Simulation summary

Task: estimate the r2SCAN meta-GGA result for NiSi2 (nickel disilicide) (space group Fm-3m) (under biaxial strain of -1.5% in the (001) plane).
Answer: density 4.934 g/cm^3, average nearest-neighbour interatomic distance 2.325 Å, shortest Ni–neighbor distance in the first coordination shell 2.325 Å, longest Ni bond length in the first coordination shell 2.325 Å and strain perpendicular to the (001) plane 2.159 %
Experiment gives unstrained NiSi2 (cubic, Fm-3m) a density of 4.83 g/cm³ (298 K).

Q: What does DFT (PBEsol) give for RhNiCs2S4 (space group P2/c) (uniaxial [010] strain of -3%)?
A: The N(E) within ~0.4 eV of EF is 0.417 states/eV per atom, the spin polarization around the Fermi energy is 42.37 %, the maximum local spin moment is 0.584 Bohr magnetons, the strain energy is 5.857 meV atom⁻¹ and the uniaxial normal stress (compression negative) is -2.879 GPa.

Task: estimate the r2SCAN meta-GGA result for W2Mg3N6 (space group I4/mmm).
Answer: volume per atom 12.1 Å^3/atom

Q: What does DFT-LDA give for Fe2Nb (space group Fd-3m) (remark: doubtful)?
A: The volume per atom is 12.1 Å^3/atom.

Q: What does r²SCAN0 give for Sn3Hf2S2Se8 (space group P3m1)?
A: The calculated band gap is 2.15 eV.

Task: estimate the MACE-MPA-0 (machine-learned potential) result for Sn2HgMgAs4 (space group I-4).
Answer: elastic constant C44 16.59 GPa, νH 0.372, longitudinal wave speed cL in a polycrystal 3.425 km/s, isotropic aggregate VS 1.546 km/s and ΘD (elastic) 168.8 K

Q: What does r²SCAN+D3(BJ) give for CCl2Se4 (space group Pna2_1) (remark: doubtful: it relaxed to a cell whose proportions differ from the given one's by over 8%)?
A: The electron band mass is 0.60 mₑ.

Q: What does PBEsol+DMFT give for Sn2NiSrGe (space group I4mm)?
A: The calculated band gap is 0.00 eV.

Task: estimate the r2SCAN meta-GGA result for PtPd2Ga (space group P4/mmm).
Answer: volume per atom 14.8 Å^3/atom

Q: What does HSE06 hybrid DFT give for Al6Tl4TiHf (space group I-42m)?
A: The volume per atom is 20.7 Å^3/atom.

Q: What does r2SCAN meta-GGA give for TiTa3B4 (space group Pmm2) (+2.4% uniaxial strain along [001])?
A: The N(E) within ~0.2 eV of EF is 0.233 states/eV per atom, the strain energy is 8.805 meV atom⁻¹ and the uniaxial normal stress (compression negative) is 10.24 GPa.

Q: What does DFT (PBEsol) give for In3Se (space group Imm2) (remark: doubtful: it relaxed to a cell whose proportions differ from the given one's by over 8%)?
A: The N(E) within ~0.2 eV of EF is 0.320 states/eV per atom and the mean magnitude of the group velocity on the Fermi surface is 8.950 10⁵ m/s.